[LDA on r2SCAN+rVV10 geometries] a free-standing (100) film of 6 cation layers cut from non-polar orthorhombic (Pbcn) HfO2, indexed on a 4.9 × 5.7 × 5.2 Å cell, with 1 × (O replaced by NH) on each face per 30 Å² cell (remark: not checked against measurements; sensitive to the arrangement of H): magnitude of the vacuum potential step across the slab = 0.00 eV
[LDA on r2SCAN+rVV10 geometries] slab model of the tetragonal ZrO2 (101) surface (P42/nmc, free-standing, 5 cation layers), planes indexed using lattice constants 3.6, 3.6, 5.2 Å, surface oxygen replaced by NH, 2 on each face of the 45 Å² cell (remark: not checked against measurements; sensitive to the arrangement of H): magnitude of the vacuum potential step across the slab = 0.00 eV
[r2SCAN+rVV10] unsupported 6-cation-layer Hf0.5Zr0.5O2 (010) slab cleaved from the monoclinic P21/c phase, Hf and Zr ordered in alternating planes, 1 × (O → NH) per face per 27 Å² surface cell (remark: not checked against measurements; sensitive to the arrangement of H): magnitude of the vacuum potential step across the slab = 0.01 eV, ΔIP vs. bare film (bulk VBM reference, mean of both surfaces) = -1.13 eV
[r2SCAN+rVV10] free-standing (100)-cut membrane of rutile-structured TiO2 (P42/mnm) comprising 6 cationic layers, (2×2) surface cell of 54 Å², 3 NH3 adsorbed per side (remark: not checked against measurements; sensitive to the arrangement of H): magnitude of the vacuum potential step across the slab = 0.01 eV, ΔIP vs. bare film (bulk VBM reference, mean of both surfaces) = -2.84 eV